{"formula": "gas-phase ligand exchange Ni(dmap)2 + Si2H6 → NiH(dmap) + CH3N(CH3)CH2CH(CH3)OSiH2SiH3", "case": "dmap: 1-dimethylamino-2-propoxide", "xc": "ωB97X-D3(BJ)", "length of the new nickel–hydrogen bond in the first reaction product [angstrom]": 1.56, "Ni–H Mayer bond order in the first product (new bond)": 0.95, "Hirshfeld partial charge on the Ni atom of the first product [e]": 0.26, "length of the newly formed Si–O bond in the second product [angstrom]": 1.65, "second-product Mayer bond order for the newly created Si–O bond": 1.12, "q(Si) (Hirshfeld, reaction site, second product) [e]": 0.28}